DFT results

DFT-PBEsol predicts that WMoNaCs3O8 (#156) ((0001) in-plane biaxial strain of -0.5%) has a lowest ω_opt(Γ) (< 0 if imaginary) of 29.89 cm^-1, an ε∞ (isotropic average) of 2.919, a static refractive index n(0) averaged over directions of 1.709 and a ne − no of 0.038.
DFT (r2SCAN) gives tetragonal SiS2 (#122) ((110) in-plane biaxial strain of -0.8%) a lowest ω_opt(Γ) (< 0 if imaginary) of 125.2 cm^-1, an isotropic average of the lattice thermal conductivity tensor at room temperature of 14.72 W/m·K, a phonon thermal conductivity κph in the plane normal to c at room temperature of 13.29 W/m·K, a lattice thermal conductivity κL along c at room temperature of 17.59 W/m·K and a mean phonon thermal conductivity κph at room temperature, excluding phonon-isotope scattering of 15.00 W/m·K.
HSEsol gives Cu2CaSiSe4 (#121) a lowest ω_opt(Γ) (< 0 if imaginary) of 38.36 cm^-1.
PET-MAD-S 1.6+D3(BJ) (machine-learned potential) gives CuNa2TlO2 (#107) a lowest ω_opt(Γ) (< 0 if imaginary) of 48.94 cm^-1.
DFT (r2SCAN) predicts that Fe5Ga (Cmmm) (+1.6% biaxial strain in the (001) plane) has a lowest ω_opt(Γ) (< 0 if imaginary) of 92.50 cm^-1.
PET-OMat-S (machine-learned potential) gives Cu3AuY2 (#99) a lowest ω_opt(Γ) (< 0 if imaginary) of 46.19 cm^-1.
DFT-PBEsol predicts that SrK2SiS3Se (P1) has a lowest ω_opt(Γ) (< 0 if imaginary) of 67.28 cm^-1, an ε∞ (isotropic average) of 4.443 and a static refractive index n(0) averaged over directions of 2.108.
DFT-PBEsol gives ZnAg2SiS2Te2 (#5) a lowest ω_opt(Γ) (< 0 if imaginary) of 41.97 cm^-1.
rVV10 predicts that PtTiS3Se (#156) ((0001) in-plane biaxial strain of -1.6%) has a lowest ω_opt(Γ) (< 0 if imaginary) of 33.53 cm^-1.
DFT (r2SCAN) predicts that Li3PTeSe3 (#8) ((100) in-plane biaxial strain of +1.5%) has a lowest ω_opt(Γ) (< 0 if imaginary) of 47.24 cm^-1, an ε∞ (isotropic average) of 5.095 and a static refractive index n(0) averaged over directions of 2.257.
DFT-PBEsol gives AsNO (#9) a lowest ω_opt(Γ) (< 0 if imaginary) of 173.3 cm^-1, an isotropic average of the lattice thermal conductivity tensor at room temperature of 22.92 W/m·K and a mean phonon thermal conductivity κph at room temperature, excluding phonon-isotope scattering of 22.93 W/m·K.
r2SCAN+D3(BJ) gives ordered ZrS1.5Te0.5 (#156) (cell parameters taken from Pt2S3Te) a lowest ω_opt(Γ) (< 0 if imaginary) of 69.59 cm^-1.
hybrid DFT (HSE06) gives α-V2O5 (#59) (uniaxially strained by +3% along [010]) (remark: doubtful: it relaxed to a cell whose proportions differ from the given one's by over 8%) a lowest ω_opt(Γ) (< 0 if imaginary) of 62.78 cm^-1.
DFT-PBEsol predicts that NaK2H2F (#8) ((001) in-plane biaxial strain of +1.2%) has a lowest ω_opt(Γ) (< 0 if imaginary) of -57.70 cm^-1, an ε∞ (isotropic average) of 2.629 and a static refractive index n(0) averaged over directions of 1.621.
rVV10 gives orthorhombic Sb2Se3 ((100) biaxial strain, ε∥ = -3%, ε⊥ = 0) a lowest ω_opt(Γ) (< 0 if imaginary) of 17.67 cm^-1.
SevenNet-l3i5 (machine-learned potential) gives AuK3O2 (#72) a lowest ω_opt(Γ) (< 0 if imaginary) of 28.02 cm^-1.